First-principles data

1. ZnBeGe2As4 [I-42m, No. 121]: HISS calculated band gap 0.75 eV
2. Ga5NPAs3 [Imm2], (100) surface, 7.6 Å film: r²SCAN calculated band gap 0.50 eV
3. Zn2HgS2Se(11-20) [R3m, No. 160], slab thickness = 3.9 Å: HISS calculated band gap 3.64 eV
4. Cu2TeCl6 [R-3, No. 148]: HSE06+D3 calculated band gap 2.87 eV